* Ba4SbTe2F (I4/mmm, no. 139): GGA-PBEsol elastic constant C33 56.87 GPa, elastic constant C44 11.43 GPa, Poisson's ratio (Hill average) 0.244, longitudinal speed of sound in a polycrystal 3.168 km/s, transverse speed of sound in a polycrystal 1.843 km/s, elastic Debye temperature 179.3 K
* La2Rh3Zn (R-3m): r²SCAN elastic constant C33 217.9 GPa, elastic constant C44 22.81 GPa, Poisson's ratio (Hill average) 0.361, longitudinal speed of sound in a polycrystal 4.151 km/s, transverse speed of sound in a polycrystal 1.935 km/s, elastic Debye temperature 243.5 K
* AuBa2LiAs2 (P-6m2, no. 187): GGA-PBEsol elastic constant C33 69.11 GPa, elastic constant C44 29.79 GPa, Poisson's ratio (Hill average) 0.236, longitudinal speed of sound in a polycrystal 3.728 km/s, transverse speed of sound in a polycrystal 2.191 km/s, elastic Debye temperature 243.0 K
* CsIn4I5 (R-3m): PBEsol0 elastic constant C33 19.24 GPa, elastic constant C44 12.71 GPa, Poisson's ratio (Hill average) 0.328, longitudinal speed of sound in a polycrystal 2.252 km/s, transverse speed of sound in a polycrystal 1.139 km/s, elastic Debye temperature 108.2 K
* AlW2V3 (P4/mmm, no. 123): r²SCAN elastic constant C33 328.5 GPa, elastic constant C44 70.57 GPa, Poisson's ratio (Hill average) 0.325, longitudinal speed of sound in a polycrystal 5.534 km/s, transverse speed of sound in a polycrystal 2.816 km/s, elastic Debye temperature 386.1 K
* W5Mo2 (R-3m, no. 166): HSE elastic constant C33 534.6 GPa, elastic constant C44 186.4 GPa, Poisson's ratio (Hill average) 0.272, longitudinal speed of sound in a polycrystal 5.741 km/s, transverse speed of sound in a polycrystal 3.212 km/s, elastic Debye temperature 425.1 K
* HfNi6Ge6 (P6/mmm): GGA-PBEsol elastic constant C33 383.4 GPa, elastic constant C44 65.40 GPa, Poisson's ratio (Hill average) 0.316, longitudinal speed of sound in a polycrystal 5.321 km/s, transverse speed of sound in a polycrystal 2.759 km/s, elastic Debye temperature 390.3 K
* SnAg2Ni5 (I4/mmm, no. 139): GGA-PBEsol elastic constant C33 202.7 GPa, elastic constant C44 101.4 GPa, Poisson's ratio (Hill average) 0.344, longitudinal speed of sound in a polycrystal 5.040 km/s, transverse speed of sound in a polycrystal 2.460 km/s, elastic Debye temperature 350.4 K
* In4NAs3 (P3m1, no. 156), using the In4NP3 cell parameters: GGA-PBEsol elastic constant C33 157.8 GPa, elastic constant C44 15.05 GPa, Poisson's ratio (Hill average) 0.404, longitudinal speed of sound in a polycrystal 4.283 km/s, transverse speed of sound in a polycrystal 1.722 km/s, elastic Debye temperature 204.9 K
* In4P3Bi (I-42m, no. 121): r²SCAN elastic constant C33 82.57 GPa, elastic constant C44 37.74 GPa, Poisson's ratio (Hill average) 0.288, longitudinal speed of sound in a polycrystal 4.161 km/s, transverse speed of sound in a polycrystal 2.272 km/s, elastic Debye temperature 247.2 K
* Ga4Pd2Sc (R-3m, no. 166): GGA-PBEsol elastic constant C33 172.9 GPa, elastic constant C44 25.75 GPa, Poisson's ratio (Hill average) 0.363, longitudinal speed of sound in a polycrystal 4.560 km/s, transverse speed of sound in a polycrystal 2.114 km/s, elastic Debye temperature 279.1 K
* PdAg4Zn4 (I4/mmm): GGA-PBEsol elastic constant C33 128.3 GPa, elastic constant C44 61.85 GPa, Poisson's ratio (Hill average) 0.396, longitudinal speed of sound in a polycrystal 4.026 km/s, transverse speed of sound in a polycrystal 1.670 km/s, elastic Debye temperature 227.6 K